Computed values

Within rev-vdW-DF2, CCCHCHCO_ads on iridium (100) is found to have a shortest C–Ir bond length between adsorbate and surface of 2.00 angstrom, a maximum C-C bond length within the adsorbate of 1.51 angstrom, a r(C–H) within the adsorbate of 1.10 angstrom and a r(C–O) within the adsorbate of 1.20 angstrom.